Calculated properties

| Crystal | Symmetry | Functional | Mean atomic volume [Å3/atom] |
|---|---|---|---|
| rhombohedral MgGeTe2 | R-3m | HSE06+D3 | 25.1 |
| tetragonal PdMg6 | I4/mmm | DFT-r2SCAN | 20.6 |